Simulation summary

Within r2SCAN ΔSCF, Ca replacing Al complexed with interstitial H in 2H-aluminum nitride (charge 0, atom: N with 3 Al at 1.83 to 1.84 Å and 1 Ca at 2.19 Å, 2.2 Å from the defect) (remark: such values missed their lab check) is found to have a N 1s binding energy shift with respect to the pristine bulk of -1.00 eV, an initial-state term of ΔE_B(N 1s) (defective minus perfect crystal) of -0.94 eV and a final-state relaxation contribution to the N 1s BE shift from the perfect-lattice value of -0.06 eV.